Calculated properties

crystal	symmetry	system	functional	remark	maximum zone-center phonon frequency (no LO-TO splitting) [cm^-1]
CdSiNSb	P3m1	+0.75% uniaxial strain along [1-100]	PBE	without LO-TO splitting	835
Cd3ZnSe2Te2	P3m1	-3% uniaxial strain along [0001]	PBE	without LO-TO splitting	211
ZrHfSe4	C2/m	biaxially strained by +1.5% in the (100) plane	PBE+D3(BJ)	without LO-TO splitting	229
Al4PSbAs2	I-4	+2.4% biaxial strain in the (001) plane	PBEsol	without LO-TO splitting	377
ZrGeSi2O8	Pm	-	PBEsol	without LO-TO splitting	876
MoVC2	P4/mmm	-	PET-MAD-S 1.6 (machine-learned potential)	without LO-TO splitting	562
GaKGeO4	P63	at the lattice parameters of KGaSiO4	PBEsol	without LO-TO splitting	1001
WSe2	-	2D sheet	PBEsol	without LO-TO splitting	309